First-principles data

Compound  System  Theory  Remark  Result
unsupported 5-cation-layer ZrO₂ (111) slab cleaved from the monoclinic P21/c phase  adsorbate density 5 H₂O/49 Å² on each face  PBEsol on r²SCAN+rVV10 geometries  not checked against measurements  energy relative to the bulk monoclinic (P21/c) phase and free H2O at 0 K -162.9 meV per cation
a free-standing (001) film of 6 cation layers cut from monoclinic (P21/c) Hf0.5Zr0.5O2  Hf and Zr in alternate planes, with 1 H2O taken up on each face per 27 Å² cell  one-shot HSE06 on r²SCAN+rVV10 orbitals and geometries  not checked against measurements  energy relative to the bulk monoclinic (P21/c) phase and free H2O at 0 K 119.4 meV per cation; energy of the crystal that it was cut from relative to the bulk monoclinic (P21/c) phase 0.1 meV per cation
unsupported 8-cation-layer HfO₂ (1̄01) slab cleaved from the monoclinic P21/c phase  adsorbate density 1 H₂O/35 Å² on each face  r²SCAN+rVV10  not checked against measurements  energy relative to the bulk monoclinic (P21/c) phase and free H2O at 0 K 254.3 meV per cation